Calculated properties

1. AgAlP2S6 monolayer with the CuInP2S6 prototype structure, relaxed from a polar start, dipole pointing up: r2SCAN+rVV10 (remark: this method missed its lab check; it has no polar well) height of the mobile cation above the layer's middle 0.004 Å